Calculated properties

Task: estimate the rMS-RPBEl result for Sr5EuMg2Ag4 (#139) (remark: doubtful: it includes the strain energy of another functional's geometry).
Answer: formation energy -0.13 eV/atom

Q: What does DFT (LDA) give for Pd3CuIn2 (#123)?
A: The formation energy is -0.42 eV/atom.

Task: estimate the hybrid DFT (HSE06) result for Ge4Si3C (#6).
Answer: formation energy 0.33 eV/atom

Task: estimate the DFT (PBEsol) result for NaKPdH2 (#107).
Answer: formation energy -0.22 eV/atom